{"formula": "aqueous [TeF3(OH)2]⁻", "case": "distorted square pyramidal, singlet", "xc": "ωB97M-V/SMD//B3LYP-D4 with no outer waters", "HOMO energy [eV]": -10.108, "LUMO energy (may be a diffuse state) [eV]": 0.718, "continuum solvation energy [kJ/mol]": -256.5, "dipole moment (about the center of mass) [D]": 1.44}
{"formula": "aqueous [As(C2H3O2)2(OH)]", "case": "trigonal pyramidal, singlet, ligand bound by 2 carboxyl O; ligand, in any protonation state: acetate", "xc": "ωB97M-V/SMD//B3LYP-D4 with no outer waters", "HOMO energy [eV]": -10.248, "LUMO energy (may be a diffuse state) [eV]": 0.968, "continuum solvation energy [kJ/mol]": -71.0, "dipole moment [D]": 2.17}
{"formula": "aqueous [Zr(C6H8N3O2)(OH)3]", "case": "distorted octahedral, singlet, ligand bound by 1 amine N, 1 carboxyl O and 1 ring N, protonated at ring N; ligand, in any protonation state: L-histidinate", "xc": "ωB97M-V/SMD//B3LYP-D4 with no outer waters", "HOMO energy [eV]": -8.963, "LUMO energy (may be a diffuse state) [eV]": 0.755, "continuum solvation energy [kJ/mol]": -175.6, "dipole moment [D]": 14.42}
{"formula": "aqueous [FeBr(H2O)5]⁺", "case": "octahedral, quintet", "xc": "ωB97M-V/SMD//B3LYP-D4 with no outer waters", "HOMO energy [eV]": -8.798, "LUMO energy (may be a diffuse state) [eV]": 0.405, "continuum solvation energy [kJ/mol]": -352.6, "dipole moment (about the center of mass) [D]": 10.98}
{"formula": "Pd(C3H4N2)2(H2O)2²⁺ (aq)", "case": "square planar, singlet, ligand bound by 2 ring N, protonated at ring N ×2; ligand, in any protonation state: imidazole", "xc": "ωB97M-V/SMD//B3LYP-D4 with no outer waters", "HOMO energy [eV]": -9.524, "LUMO energy (may be a diffuse state) [eV]": -0.152, "continuum solvation energy [kJ/mol]": -749.0, "dipole moment (about the center of mass) [D]": 3.69}
{"formula": "aqueous [Ru(NO3)2(H2O)4]", "case": "octahedral, singlet, ligand bound by 2 O; ligand, in any protonation state: nitrate", "xc": "ωB97M-V/SMD//B3LYP-D4 with no outer waters", "HOMO energy [eV]": -8.028, "LUMO energy (may be a diffuse state) [eV]": 0.580, "continuum solvation energy [kJ/mol]": -159.9, "dipole moment [D]": 16.80}
{"formula": "[Hg(NO3)2(H2O)4](aq)", "case": "distorted octahedral, singlet, ligand bound by 2 O; ligand, in any protonation state: nitrate", "xc": "ωB97M-V/SMD//B3LYP-D4 with no outer waters", "HOMO energy [eV]": -10.256, "LUMO energy (may be a diffuse state) [eV]": -0.225, "continuum solvation energy [kJ/mol]": -189.7, "dipole moment [D]": 17.62}
{"formula": "[Hf(C2H4NO2)(OH)2(H2O)3]⁺ dissolved in water", "case": "pentagonal bipyramidal, singlet, ligand bound by 1 amine N and 1 carboxyl O; ligand, in any protonation state: glycinate", "xc": "ωB97M-V/SMD//B3LYP-D4 with no outer waters", "HOMO energy [eV]": -10.429, "LUMO energy (may be a diffuse state) [eV]": 0.473, "continuum solvation energy [kJ/mol]": -422.2, "dipole moment (about the center of mass) [D]": 19.86}
{"formula": "[Ru(NH3)2(H2O)4]⁴⁺(aq)", "case": "octahedral triplet, two unpaired electrons", "xc": "ωB97M-V/SMD//B3LYP-D4 with no outer waters", "HOMO energy [eV]": -12.992, "LUMO energy (may be a diffuse state) [eV]": -3.888, "continuum solvation energy [kJ/mol]": -3391.3, "dipole moment (about the center of mass) [D]": 1.61}
{"formula": "Sn(C3H4N2)2(H2O)2²⁺ (aq)", "case": "distorted seesaw, singlet, ligand bound by 2 ring N, protonated at ring N ×2; ligand, in any protonation state: imidazole", "xc": "ωB97M-V/SMD//B3LYP-D4 with no outer waters", "HOMO energy [eV]": -9.473, "LUMO energy (may be a diffuse state) [eV]": 0.639, "continuum solvation energy [kJ/mol]": -768.5, "dipole moment (about the center of mass) [D]": 9.45}
{"formula": "[Pt(C2H3O2)(OH)3(H2O)2](aq)", "case": "octahedral, singlet, ligand bound by 1 carboxyl O; ligand, in any protonation state: acetate", "xc": "ωB97M-V/SMD//B3LYP-D4 with no outer waters", "HOMO energy [eV]": -10.213, "LUMO energy (may be a diffuse state) [eV]": 0.178, "continuum solvation energy [kJ/mol]": -121.0, "dipole moment [D]": 3.80}
{"formula": "[GeOCl(OH)]²⁻ dissolved in water", "case": "trigonal-pyramidal shape, multiplicity 1", "xc": "ωB97M-V/SMD//B3LYP-D4 with no outer waters", "HOMO energy [eV]": -7.539, "LUMO energy (may be a diffuse state) [eV]": 1.345, "continuum solvation energy [kJ/mol]": -904.8, "dipole moment (about the center of mass) [D]": 8.03}
{"formula": "WO(C6H4O2)2(OH)⁻ (aq)", "case": "distorted octahedral, singlet, ligand bound by 4 phenolic O; ligand, in any protonation state: catecholate", "xc": "ωB97M-V/SMD//B3LYP-D4 with no outer waters", "HOMO energy [eV]": -7.848, "LUMO energy (may be a diffuse state) [eV]": -0.096, "continuum solvation energy [kJ/mol]": -214.4, "dipole moment (about the center of mass) [D]": 4.90}
{"formula": "aqueous [TiCl3(OH)(H2O)2]⁻", "case": "octahedral, doublet", "xc": "ωB97M-V/SMD//B3LYP-D4 with no outer waters", "HOMO energy [eV]": -7.769, "LUMO energy (may be a diffuse state) [eV]": 0.577, "continuum solvation energy [kJ/mol]": -290.5, "dipole moment (about the center of mass) [D]": 11.33}
{"formula": "[Te(PO4)(OH)5]²⁻ dissolved in water", "case": "octahedral, singlet, ligand bound by 1 phosphoryl O; ligand, in any protonation state: phosphate", "xc": "ωB97M-V/SMD//B3LYP-D4 with no outer waters", "HOMO energy [eV]": -9.342, "LUMO energy (may be a diffuse state) [eV]": -0.184, "continuum solvation energy [kJ/mol]": -901.3, "dipole moment (about the center of mass) [D]": 21.80}
{"formula": "aqueous [Cr(CH3N5)(OH)2(H2O)3]⁺", "case": "octahedral, quartet, ligand bound by 1 ring N, protonated at ring N; ligand, in any protonation state: 5-aminotetrazolate", "xc": "ωB97M-V/SMD//B3LYP-D4 with no outer waters", "HOMO energy [eV]": -9.504, "LUMO energy (may be a diffuse state) [eV]": 0.527, "continuum solvation energy [kJ/mol]": -353.5, "dipole moment (about the center of mass) [D]": 9.27}